BEEF-vdW gives an atomically thin sheet of Ca2MnI6 (space group R-3) (N = 2 layers) an ionization potential of 6.30 eV. DFT-HSE06 predicts that SrNi2F6 (space group P-31m) has a largest spin moment on one atom of 1.799 μB. DFT-PBEsol predicts that a (11-20)-oriented Sr2PdGa3 surface (space group P-6m2) (6.5 Å thick film) has a surface energy of 0.97 J/m². DFT-r2SCAN gives Y substituting for Ca in Ca2IrSn8 (space group P4/mmm) (1 in 8) a density of states within about 0.4 eV of the Fermi level of 0.356 states/eV per atom. DFT-r2SCAN gives Ca4Au6In2Al7Ga (space group I-42m) a formation energy of -0.60 eV per atom. DFT-HSE06 gives a slab model of the (110) surface of WIr (thickness ≈ 8 Å) a calculated band gap of 0.00 eV. DFT-r2SCAN gives NbW3CoNi3Ge4 (space group Pm) a volume of 13.5 Å³ per atom. rSCAN gives In2GaAl3Sb6 (space group P3m1) a calculated widest gap near the Fermi level of 0.335 eV and a calculated gap between filled and empty levels of 0.335 eV. DFT-PBEsol gives the neutral Nb vacancy (V_Nb) (site 2 of 2) in Ta10Nb3 (space group P-1) (simulation box of 26 atoms) a density of states within about 0.4 eV of the Fermi level of 1.282 states/eV per atom. DFT-r2SCAN predicts that TiAlCl6 (space group R-3) has a density of 2.787 g/cm³, a mean distance to the nearest neighbour of 2.350 Å, a lattice constant a of 6.031 Å, a lattice constant c of 16.32 Å and a mean distance from Cl to its 2 nearest neighbours of 2.385 Å. DFT-PBEsol gives Cu4BiP10 (space group R3m) a density of states within about 0.4 eV of the Fermi level of 0.156 states/eV per atom. LDA+U gives a (11-20)-oriented CaZrNi2Sb2 surface (space group R3m) (8.7 Å thick film) an electron affinity of 3.79 eV. DFT-r2SCAN gives a neutral Ir vacancy (site 2 of 5) in CrIr5 (space group Amm2) (36-atom cell, Cr-rich) a formation energy of 1.64 eV. HSE06+D3(BJ) predicts that Ga8Te5SeS2 (space group Pm) has a calculated band gap of 1.28 eV. DFT-PBEsol predicts that a neutral Nb-on-Ti antisite defect (Nb_Ti) (site 1 of 2) in ZrTi4NbN6 (space group P2/m) (simulation box of 24 atoms) has a density of states within about 0.4 eV of the Fermi level of 0.432 states/eV per atom. BLYP gives the neutral Al vacancy (V_Al) in Ca2AlGeP (space group P21/m) (simulation box of 30 atoms) a calculated widest gap near the Fermi level of 0.262 eV and a calculated gap between filled and empty levels of 0.000 eV. DFT-r2SCAN gives Si substituting for Ga (Si_Ga) (site 1 of 3) in Ca3Ga5 (space group P21/m) (substitution level 1/20) a substitution energy of 0.06 eV. DFT-PBEsol predicts that a (110)-oriented TaRh2Ga surface (space group P4/mmm) (4.1 Å thick film) has a calculated band gap of 0.00 eV. DFT-r2SCAN gives Zn substituting for In (Zn_In) (4-fold site) in CaIn5O8 (space group F-43m) (substitution level 1/20) (remark: doubtful) a substitution energy of -0.68 eV. DFT-HSE06 predicts that Ga substituting for In (Ga_In) (next to 8 In and 4 Sn) in In3Sn4 (space group I4/mmm) (substitution level 1/15) has a substitution energy of 0.17 eV. DFT-PBEsol gives BaMg2Ag4Zn (space group R-3m) a formation energy of -0.15 eV per atom. vdW-DF2 predicts that a neutral native Ge interstitial (Ge_i) in Hf3Ge (space group P1) (simulation box of 32 atoms) has a density of states within about 0.4 eV of the Fermi level of 0.726 states/eV per atom. r²SCAN+SOC gives Y2Pt2Bi (space group P4/mbm) (remark: doubtful: it includes the strain energy of another functional's geometry) a formation energy of -1.12 eV per atom. MS1 predicts that a (11-20)-oriented BaSrSbI surface (space group R3m) (7.3 Å thick film) (remark: doubtful: it includes the strain energy of another functional's geometry) has a surface energy of 0.53 J/m². DFT-PBEsol predicts that hafnium nitride (space group P63/mmc) has a density of states within about 0.4 eV of the Fermi level of 0.245 states/eV per atom. PET-OMat-S (machine-learned potential) predicts that the (0001) surface of Fe3Pt (space group P63/mmc) (10.6 Å film) has a surface energy of 1.92 J/m². MS-PBEl predicts that a (001)-oriented Ba2AgO4 surface (space group I4/mmm) (12.9 Å thick film) has a work function of 3.15 eV. DFT-r2SCAN gives a (100)-oriented Ta3Mo surface (space group I4/mmm) (11.5 Å thick film) a density of states within about 0.2 eV of the Fermi level of 1.077 states/eV per atom. DFT-HSE06 predicts that a (010)-oriented AuGaS2 surface (space group Cc) (12.6 Å thick film) has a calculated band gap of 2.69 eV. r²SCAN+SOC predicts that a (101)-oriented Nb4GaGe surface (space group P4/mcc) (10.0 Å thick film) (remark: doubtful: it includes the strain energy of another functional's geometry) has a surface energy of 2.23 J/m². DFT-PBEsol gives a neutral Ge-on-Zn antisite defect (Ge_Zn) (site 1 of 2) in Zn3GeSb4 (space group I-42m) (32 atoms per supercell, pure elements as reference) a formation energy of -0.42 eV. DFT-HSE06 predicts that NbVO5 (space group Pnma) has a lattice constant a of 11.86 Å, a lattice constant b of 5.533 Å and a lattice constant c of 6.954 Å.